Compound  Case  Method  Remark  Cl 2p3/2 core-level shift (CLS) from the line of Cl bound to Al in gas-phase AlCl3 [eV]  ΔBE_initial(Cl 2p3/2) vs. Cl bonded to Al in AlCl3(g) [eV]  Final-state component ΔE_final of the Cl 2p3/2 shift from Cl bonded to Al in AlCl3 gas [eV]
F-terminated m-HfO2(-111) (18.3 F nm⁻²)  Cl atom (bonded to Al; one of 2 alike) of intact adsorbed AlCl3, adsorbed at an areal density of 0.76/nm²  r²SCAN ΔSCF on r²SCAN+rVV10 geometries  not checked against measurements; the surface is metastable, as it has a lower form; a bond of the surface opens  -0.71  0.06  -0.77